DFT results

r²SCAN gives ScPt<sub>2</sub>In<sub>7</sub> (I4/mmm) an occupation n_5p per In atom of 2.0 and a centre of gravity of the occupied In 5p states with respect to the Fermi energy of -3.39 eV.
r²SCAN predicts that Pd5CuGe (C2/c) has a real part of the dielectric constant at a wavelength of 633 nm of -8.4 and a dielectric loss factor ε″ at 633 nm wavelength of 21.
r²SCAN gives Mg<sub>4</sub>IrPd<sub>3</sub> (P4/mmm) an occupation n_5d per Ir atom of 8.7, a centre of gravity of the occupied Ir 5d states with respect to the Fermi energy of -2.02 eV, an occupation n_4d per Pd atom of 9.6 and a centre of gravity of the occupied Pd 4d states with respect to the Fermi energy of -3.20 eV.
r²SCAN gives Nb2SeSBr2 (Imm2) an electron effective mass along b of 0.74 m_e, an electron effective mass along a of 3.3 m_e and a m<sub>e</sub>* along c of 4.6 m_e.